Simulation summary

crystal	space group	functional	E_form [eV/atom]
PbLa2SbTe2	P-4m2	r2SCAN	-1.36
Cu6AlSn	Pmm2	r2SCAN	-0.07
LaAg2GaS4	I-42m	HSE06	-1.05
NaCaAgO2	I4mm	LAK	-1.84
Au2SiP2	I-42d	r2SCAN	-0.07
Li3AuSe2	Ibam	HSE06	-1.07
Sc2B3	R-3m	r2SCAN	-0.80
LuTiNbO6	R3	r2SCAN	-3.33